* Al3PAs2 (I-4m2), +3.6% uniaxial strain along [001]: SCAN energy relative to the unstrained structure 7.828 meV per atom, uniaxial normal stress (compression negative) 3.287 GPa
* tetragonal Pb2HfTiO6 (I4/m), under biaxial strain of -2.25% in the (001) plane: PET-OMat-S (machine-learned potential) energy relative to the unstrained structure 11.91 meV per atom, average in-plane stress (tensile positive) -6.505 GPa
* orthorhombic Hf3SnO8 (Amm2), under biaxial strain of +3.6% in the (001) plane: PET-MAD-S 1.6+D3(BJ) (machine-learned potential) energy relative to the unstrained structure 49.54 meV per atom, average in-plane stress (tensile positive) 18.62 GPa
* GeSi3 (Fmm2), +2% biaxial strain in the (100) plane, other dimensions held: PET-MAD-S 1.6 (machine-learned potential) energy relative to the unstrained structure 9.521 meV per atom, average in-plane stress (tensile positive) 3.344 GPa
* cubic LaAlO3 (Pm-3m), +2.4% biaxial strain in the (001) plane: r2SCAN+rVV10 energy relative to the unstrained structure 14.19 meV per atom, average in-plane stress (tensile positive) 8.813 GPa
* Ge2Sb2Te5 (Cm), +1% biaxial strain in the (001) plane: CHGNet 0.3.0 (machine-learned potential) energy relative to the unstrained structure 0.447 meV per atom, average in-plane stress (tensile positive) 0.246 GPa
* trigonal Ga2AlPAs2 (P3m1), under biaxial strain of -0.75% in the (11-20) plane: MACE-MPA-0 (machine-learned potential) energy relative to the unstrained structure 1.201 meV per atom, average in-plane stress (tensile positive) -1.144 GPa
* cubic K2SiF6 (Fm-3m), -1.5% uniaxial deformation along [111]: GGA-PBEsol energy relative to the unstrained structure 0.263 meV per atom, uniaxial normal stress (compression negative) -0.419 GPa